Simulation summary

| Compound | Case | Theory | Remark | Free energy rise between the two structures that determine the ωB97M-V barrier (25 °C) [kJ mol⁻¹] |
|---|---|---|---|---|
| aqueous cleavage of the Ge-Si bond of Ge(OH)-Si at a corner of a ten-atom cage cut from silicon and capped with H, as on a (111) face, with Si elsewhere (a cluster model of SiGe) by HF | 3 more waters included explicitly, 1 mol dm⁻³ etchant, proceeds directly with no adduct | B3LYP-D4/C-PCM | this method missed its lab check; ωB97M-V's barriers for Ge and SiGe are far above those from measured etch rates | 157.6 |